First-principles data

With rev-vdW-DF2, we obtain for CH3CH(CH3)OH on Mo(110) with 1.8 preadsorbed CH2CHCHCH2 per nm² (lateral cell area: 1.12 nm²) (remark: this method missed its lab check on clean surfaces; the layer has a lower arrangement that the search missed) an E_ad (negative = bound) of -0.80 eV and a change in adsorption energy relative to the clean surface (positive = weaker binding) of 0.23 eV.